| Compound | Space group | Method | Valence-band separation Ev1 − Ev2 [eV] |
|---|---|---|---|
| monoclinic ZnH₆S₄O₁₆ | P2₁/c, no. 14 | r2SCAN+rVV10 | 0.00 |